r2SCAN+U+rVV10 run on Mn2SiO3(OH)2·H2O in Pca21 finished: average Bader charge of Mn = 1.56 e, average Bader charge of H = 0.61 e, average Bader charge of Si = 3.31 e, average Bader charge of O = -1.48 e
DFT (r2SCAN) run on Pd₃YAs₂ in #12 finished: average Bader charge of Y = 1.82 e, average Bader charge of Pd = -0.33 e, average Bader charge of As = -0.42 e
r2SCAN+rVV10 run on MgLuCsSe₃ in #63 finished: average Bader charge of Cs = 0.81 e, average Bader charge of Lu = 1.92 e, average Bader charge of Mg = 1.63 e, average Bader charge of Se = -1.46 e
r2SCAN+rVV10 run on Y₃Ba₂Se₆ in #12 finished: average Bader charge of Ba = 1.38 e, average Bader charge of Y = 1.91 e, average Bader charge of Se = -1.41 e
DFT (r2SCAN) run on CoCr₂P₃ in #6 finished: average Bader charge of Cr = 0.93 e, average Bader charge of Co = 0.25 e, average Bader charge of P = -0.70 e
r2SCAN+rVV10 run on zero-dimensional perovskite SnCs₄Br₆ finished: average Bader charge of Cs = 0.84 e, average Bader charge of Sn = 1.15 e, average Bader charge of Br = -0.75 e
DFT (r2SCAN) run on SnCoDy in #62 finished: average Bader charge of Dy = 1.47 e, average Bader charge of Co = -0.57 e, average Bader charge of Sn = -0.90 e
DFT (r2SCAN) run on Ir₃CoFe in #160 finished: average Bader charge of Fe = 0.59 e, average Bader charge of Co = 0.43 e, average Bader charge of Ir = -0.34 e
DFT (r2SCAN) run on Zr₃C in #71 finished: average Bader charge of Zr = 0.83 e, average Bader charge of C = -2.49 e
DFT (r2SCAN) run on MnK₂H₅ in #123 finished: average Bader charge of K = 0.82 e, average Bader charge of Mn = 1.13 e, average Bader charge of H = -0.55 e
DFT (r2SCAN) run on ZnNi₆Y₁₂ in #204 finished: average Bader charge of Y = 1.22 e, average Bader charge of Ni = -1.82 e, average Bader charge of Zn = -2.29 e
DFT (r2SCAN) run on YPt2Ga3 in P6/mmm finished: average Bader charge of Y = 1.77 e, average Bader charge of Pt = -1.20 e, average Bader charge of Ga = 0.21 e
r2SCAN+rVV10 run on Mg(BC4N4)2·2H2O in I-42d finished: average Bader charge of Mg = 1.78 e, average Bader charge of B = 2.13 e, average Bader charge of C = 0.61 e, average Bader charge of O = -1.33 e, average Bader charge of N = -1.36 e, average Bader charge of H = 0.65 e
DFT (r2SCAN) run on MoPt2GeSi2 in Pmc21 finished: average Bader charge of Mo = 0.42 e, average Bader charge of Pt = -0.96 e, average Bader charge of Ge = 0.48 e, average Bader charge of Si = 0.51 e
DFT (r2SCAN) run on CdNaKO₂ in #15 finished: average Bader charge of K = 0.81 e, average Bader charge of Na = 0.85 e, average Bader charge of Cd = 1.05 e, average Bader charge of O = -1.35 e
DFT (r2SCAN) run on CrCm₂N₄ in #62 finished: average Bader charge of Cr = 1.74 e, average QTAIM charge on Cm = 1.94 e, average Bader charge of N = -1.40 e
r2SCAN+rVV10 run on Ca₃P₂ in #12 finished: average Bader charge of Ca = 1.41 e, average Bader charge of P = -2.12 e
DFT (r2SCAN) run on Al₅InCa₃Ba₂ in #187 finished: average Bader charge of Ba = 1.03 e, average Bader charge of Ca = 1.29 e, average Bader charge of In = -2.11 e, average Bader charge of Al = -0.76 e
r2SCAN+rVV10 run on ThLiNaBr₆ in #163 finished: average Bader charge of Na = 0.88 e, average Bader charge of Li = 0.91 e, average Bader charge of Th = 2.47 e, average Bader charge of Br = -0.71 e
DFT (r2SCAN) run on Bi₂FeHf₄ in #140 finished: average Bader charge of Hf = 1.07 e, average Bader charge of Fe = -1.77 e, average Bader charge of Bi = -1.25 e
r2SCAN+rVV10 run on C7H9BrClNO4 in P-1 finished: average Bader charge of C = 0.03 e, average Bader charge of H = 0.22 e, average Bader charge of O = -1.06 e, average Bader charge of N = -1.18 e, average Bader charge of Br = -0.09 e, average Bader charge of Cl = 3.35 e
DFT (r2SCAN) run on HfPdPtGa in F-43m finished: average Bader charge of Hf = 1.86 e, average Bader charge of Pd = -0.77 e, average Bader charge of Pt = -1.47 e, average Bader charge of Ga = 0.38 e
r2SCAN+rVV10 run on AgTl₂GeBr₅ in #36 finished: average Bader charge of Tl = 0.69 e, average Bader charge of Ag = 0.46 e, average Bader charge of Ge = 1.00 e, average Bader charge of Br = -0.57 e
DFT (r2SCAN) run on BiSn₅Y₈ in #82 finished: average Bader charge of Y = 1.55 e, average Bader charge of Sn = -2.11 e, average Bader charge of Bi = -1.83 e